DFT results

HSE06 hybrid DFT run on AgNCO (R-3), substitutional Co impurity at the Ag site, 16.7% Co finished: calculated widest gap near the Fermi level = 2.741 eV, calculated gap between filled and empty levels = 2.741 eV, net spin moment of the cell = 2 μB, largest spin moment on one atom = 1.923 μB
BLYP run on A15 Ta3Au, substitutional Nb impurity at the Au site, 1 in 8 finished: density of states within about 0.4 eV of the Fermi level = 1.028 states/eV per atom
vdW-DF-cx run on Hf5Te4 (I4/m), Ag substituting for Hf (13-fold site), 1 in 15 finished: density of states within about 0.4 eV of the Fermi level = 0.608 states/eV per atom
HSE06 hybrid DFT run on V4ZnGeC2 (P-6m2), (11-20) surface plane, 4.4 Å film finished: calculated band gap = 0.00 eV